Calculated properties

1. Ca₃MgCu₂ (P4/mmm, no. 123), under biaxial strain of +1% in the (100) plane: LDA (VWN) near-Fermi-level density of states (DOS, window half-width ≈ 0.2 eV) 0.847 states/eV per atom